{"formula": "Fe3Ir3Rh2(001) slab", "sg": "#123", "xc": "r2SCAN", "surface energy [J/m2]": 2.7}
{"formula": "WC-type chromium monocarbide(10-10) slab", "case": "spin-restricted", "xc": "r2SCAN", "surface energy [J/m2]": 2.8}
{"formula": "Hf3ORh(010) slab", "sg": "#63", "xc": "PBEsol", "surface energy [J/m2]": 1.7}
{"formula": "Ag2Cd3I18Mg5(101) slab", "sg": "#1", "xc": "r²SCAN+rVV10", "surface energy [J/m2]": 0.2}
{"formula": "Ba4GePd2(100) slab", "sg": "#122", "xc": "r2SCAN", "surface energy [J/m2]": 0.4}
{"formula": "PdPo", "sg": "P63/mmc", "case": "(10-10) surface", "xc": "r2SCAN", "surface energy [J/m2]": 0.5}
{"formula": "Cs3NbTe4(100) slab", "sg": "#62", "xc": "r²SCAN+rVV10", "surface energy [J/m2]": 0.3}
{"formula": "La3Cu3BiSb3", "sg": "C2", "case": "(001) surface", "xc": "r2SCAN", "remark": "may be polar", "surface energy [J/m2]": 1.1}
{"formula": "B6Mg3Ni20(110) slab", "sg": "#225", "case": "spin-restricted", "xc": "r2SCAN", "surface energy [J/m2]": 2.4}
{"formula": "Ga4Sb4TeZn(322) slab", "sg": "#1", "xc": "r²SCAN+rVV10", "surface energy [J/m2]": 0.7}
{"formula": "BeN4OP2Zn(021) slab", "sg": "#36", "xc": "r2SCAN", "remark": "may be polar", "surface energy [J/m2]": 1.6}
{"formula": "Co4MnY(11-21) slab", "sg": "#187", "xc": "r2SCAN", "surface energy [J/m2]": 2.0}
{"formula": "Ge3Te4", "sg": "R-3m", "case": "(10-14) surface", "xc": "r²SCAN+rVV10", "remark": "perhaps lowered by a distortion", "surface energy [J/m2]": 0.4}
{"formula": "Fe3Co2Ir3", "sg": "R-3m", "case": "(21-31) surface", "xc": "r2SCAN", "surface energy [J/m2]": 2.6}
{"formula": "Ra2Pb", "sg": "Fm-3m", "case": "(110) surface", "xc": "r2SCAN", "surface energy [J/m2]": 0.4}
{"formula": "CaMnB4", "sg": "Pbam", "case": "(041) surface", "xc": "r2SCAN", "surface energy [J/m2]": 2.0}